Calculated properties

Crystal; Symmetry; Case; Theory; Remark; Result
(Zn, Zr)-codoped w-AlN with Zn on 16.7% and Zr on 16.7% of cation sites; -; (0001) film at -1% biaxial strain, one quasi-random Al32Zn8Zr8N48 cell; r2SCAN+rVV10; this method missed its lab check; square of the thickness-mode electromechanical coupling factor k_t 8.8 %
fcc Cu Σ3(111)[11̄0] symmetric tilt GB (coherent twin) with Ta solute; -; substituting for Cu, 6.02 solute atoms per nm²; DFT (r2SCAN); the solute's site lies off the boundary plane; "minimum Ta-Cu internuclear distance 2.53 Å; Q_Bader of solute Ta 1.17 e; change in grain boundary normal expansion with respect to the clean boundary 0.24 Å"
Si₀.₅Ge₀.₅(100)(2×1) surface with one hydrogen atom bonded to each end of every dimer; -; "C atom (in C2H2F3O2; bonded to 3 F and C) of reacted CF3COOH (turned into C2H2F3O2 (with H from the slab, on Si)), coverage 0.82 per nm²"; PBEsol ΔSCF on r2SCAN+rVV10 geometries; "one random arrangement of the alloy; other products may be lower"; C 1s core ionization energy (relative to the vacuum level of the surface with no adsorbate, calibrated using one experimental peak) 296.85 eV
aqueous HO₂⁻ etch step that breaks the W-O bond of the WO₃ model cluster WO₂(OH)-OWO₂OH but not the etchant's O-O bond; -; 3 further explicit waters, etchant at 1 mol/L, a path on which the metal first binds the new group; ωB97M-V/C-PCM//B3LYP-D4; "this method missed its lab check; rough, as its top isn't a saddle; the metal has fewer neighbors than in many solids, so may react far more easily than its film; the metal may hold too few waters; ωB97M-V's barriers on metals are below measured ones; forms with a further bridge, which can be much lower, were left out"; "largest free energy barrier at 25 °C measured from the reactants or any preceding minimum 30.2 kJ/mol; log10(k_Eyring/s⁻¹) per bond at 25 °C with 1 mol/L etchant 7.5"
gaseous HfF4(OH2); -; name: aquatetrafluorohafnium; ωB97M-V//ωB97X-D3(BJ); -; "proportion of F 2p character in the vertically ionised molecular orbital 63 %; proportion of O 2p character in the vertically ionised molecular orbital 36 %; r.m.s. radius of the orbital that loses an electron on vertical ionisation 2.0 Å"
an extra Mo atom in hydrogenated amorphous silicon carbide (SiC:H) with 42% H; -; mean over cells' lowest sites; r2SCAN+rVV10 on r2SCAN geometries; "not checked against measurements; the glass is a bond-switching model"; (+/0) CTL above the VBM 0.78 eV
ZrO₂ in the polar orthorhombic Pca2_1 structure with Al replacing 6.25% and Ge replacing 3.12% of the cations, charge-balanced by vacancies on 1.56% of the O sites; -; stress-free, one quasi-random Zr29Al2GeO63 cell, single domain, axis 1 the long one and 3 along the polarization as counted from fluorite; r2SCAN+rVV10; "not checked against measurements; the polar phase is strongly distorted"; "elastic stiffness coefficient c44 (Voigt notation) 69 GPa; elastic stiffness coefficient c55 (Voigt notation) 41 GPa; elastic stiffness coefficient c66 (Voigt notation) 79 GPa"
isolated neutral Sc–La diatomic system; -; lowest electronic state found, head-on collision, by centre-of-mass energy; scalar-relativistic r2SCAN; "not checked against measurements; r2SCAN's free La atom has a configuration that isn't the lowest in CCSD(T)"; "distance of closest approach at 1 eV 1.972 Å; distance of closest approach at 3 eV 1.867 Å; distance of closest approach at 10 eV 1.665 Å; distance of closest approach at 30 eV 1.418 Å; distance of closest approach at 100 eV 1.123 Å"
N vacancy in the near-interface region of Si₃N₄ on polar-face GaN; -; 6.0 Å into the GaN from interface 2, the N face, (000-1), of GaN against Si3N4, at a site bonded to 4 Ga, Fermi level at the VBM of GaN, against N2 molecules; DFT (r2SCAN); "one site in one model; not checked against measurements"; "formation energy (q = +1) 1.82 eV; formation energy (q = 0) 4.24 eV; formation energy (q = -1) 6.84 eV"
the reaction CHCCHCHC* → CHCHC* + CHC* on N-terminated ε-TaN(10-11); -; -; RPBE//rev-vdW-DF2; the barrier may be far too high, as the path may not begin at the reactant's lowest pose; forward activation barrier from the adsorbed reactant 1.40 eV
aqueous-phase reaction Ge(GeH₃)(SiH₃)(OH)-GeH₃ + OH⁻ (Ge–Ge cleavage, SiGe cluster model); -; 3 further explicit waters, etchant at 1 mol/L, associative path; r2SCAN-D4/SMD//B3LYP-D4; "this method missed its lab check; the change with temperature is unreliable; ωB97M-V's barriers for Ge and SiGe are far above those from measured etch rates"; log10(k_Eyring/s⁻¹) per bond at 80 °C with 1 mol/L etchant 1.4
tetragonal (P42/nmc) HfO2 with Sc on 6.25% of the cation sites and F on 3.12% of the anion sites; -; stress-free, one quasi-random Hf30Sc2O62F2 cell; r2SCAN+rVV10; -; "effective coordination number of Sc 6.2; average bond distance of Sc to its bonded neighbors 2.109 Å; effective coordination number of Hf 6.6; average bond distance of Hf to its bonded neighbors 2.133 Å; effective coordination number of O 3.3; average bond distance of O to its bonded neighbors 2.132 Å"
sinoite (Si₂ON₂); -; Gd(Si); r2SCAN with HSE06 band edges + a polaron self-interaction correction; "such peaks were too low in GaN; this method missed its lab check on levels"; luminescence band maximum for radiative capture of an electron by the defect with charge 0 3.66 eV
Al-doped layered hexagonal Ga₀.₇₅Sc₀.₂₅N (8.33% of cation sites, layers held flat); -; stress-free, one quasi-random Ga32Sc12Al4N48 cell; r2SCAN+rVV10; -; "effective coordination number of Ga 4.0; average bond distance of Ga to its bonded neighbors 1.987 Å; effective coordination number of Al 4.2; average bond distance of Al to its bonded neighbors 1.955 Å; effective coordination number of Sc 4.7; average bond distance of Sc to its bonded neighbors 2.119 Å"
Rh; Fm-3m; free-standing 1.1 nm thick (111) film, 5 atomic layers, with 8 F atoms/nm² adsorbed in an ordered layer on the top face, 300 K, current along [10-1]; RPBE on rescaled r2SCAN geometries; not checked against measurements; "conductance per unit width in the ballistic limit (Fermi energy shifted by -0.2 eV) 23.3 G₀/nm; conductance per unit width in the ballistic limit (Fermi energy shifted by -0.1 eV) 22.8 G₀/nm; conductance per unit width in the ballistic limit (Fermi energy shifted by +0.1 eV) 20.6 G₀/nm; conductance per unit width in the ballistic limit (Fermi energy shifted by +0.2 eV) 20.7 G₀/nm"
polar orthorhombic (Pca21) HfO2 with La on 3.12% of the cation sites, Al on 3.12% of the cation sites and compensating vacancies on 1.56% of the O sites; -; stress-free, one quasi-random Hf30LaAlO63 cell, lowest unconstrained path found for polarization reversal in 32 formula units; DFT (PBEsol); not checked against measurements; energy barrier for polarization reversal 32.3 meV per formula unit
gas-phase reaction SnH(OH)₃⁻ → Sn(OH)₃ + H⁻; -; -; ωB97M-V//ωB97X-D3(BJ); not checked against measurements; reaction energy for dissociation at 0 K 2.87 eV
gaseous HfF(NH3); -; name: amminefluorohafnium; ωB97M-V//ωB97X-D3(BJ); spin-contaminated; energy change of the cation on relaxation from the neutral geometry -0.10 eV
gaseous BMe2(NMe2)⁺; -; doublet, cation of: (dimethylamino)dimethylborane; ωB97X-D3(BJ); -; "center-to-ligand B-C separation 1.555 Å; d(B–N) 1.512 Å; C–B–C angle 126 deg; C–B–N interatomic angle 117 deg"
amorphous RuO₂ film on Ru(0001) bearing 3.8 OH/nm² (model of the native oxide on Ru); -; WF6 adsorbed, 1.57 nm² cell; transition-state theory on optB88-vdW//r2SCAN+rVV10; "not checked against measurements; includes a rearrangement of the surface; its electronic state is in doubt; one patch of a glass that a learned potential made"; "Arrhenius activation energy of molecular desorption at 250 °C 0.90 eV; log10 of the molecular desorption rate constant in s⁻¹ at 150 °C 6.7; log10 of the molecular desorption rate constant in s⁻¹ at 250 °C 8.8; log10 of the molecular desorption rate constant in s⁻¹ at 350 °C 10.2; log10 of the molecular desorption rate constant in s⁻¹ at 450 °C 11.1"
yttrium-doped wurtzite AlN (50% of cation sites); -; stress-free, one quasi-random Al24Y24N48 cell; DFT (PBEsol); -; longitudinal acoustic velocity along c (open circuit) 6.94 km s⁻¹
ScPd; Pm3̄m; averaged over orientations, single crystal with fully diffuse surfaces; r2SCAN + a Boltzmann size-effect model; "not checked against measurements; its bulk resistivity comes from a calculation that missed its lab check"; "resistivity at 295 K for a film thickness of 5 nm 18.3 μΩ-cm; resistivity at 295 K for a film thickness of 10 nm 14.2 μΩ-cm; resistivity at 295 K for a film thickness of 20 nm 12.1 μΩ-cm; resistivity at 295 K for a film thickness of 50 nm 10.9 μΩ-cm"
amorphous SiO₂ with 4.1 OH groups/nm²; -; "C atom (in C8H11O2Si; bonded to 2 C and Si) of the adsorbed product of the step O-H* + SiPh(OMe)3 → O-SiPh(OMe)2* + MeOH, coverage 0.69 per nm²"; r2SCAN ΔSCF on r2SCAN+rVV10 geometries; "its lab check passed, but had no case like this; one small patch, and a learned potential made the glass; the surface is metastable, as it has a lower form; the product may have lower forms"; C 1s core ionization energy (relative to the vacuum level of the surface with no adsorbate, calibrated using one experimental peak) 289.56 eV
m-HfO₂; -; S(O)–Hᵢ complex, charge -1, on the O site with 3 Hf at 2.04 to 2.14 Å, atom: Hf with 1 H at 1.91 Å, 6 O at 2.04 to 2.38 Å and 1 S at 2.38 Å, 1.9 Å from the defect; DFT (r2SCAN); -; "QTAIM atomic charge of Hf in the ground state 2.46 e; change in Hf Bader charge relative to the perfect crystal -0.19 e"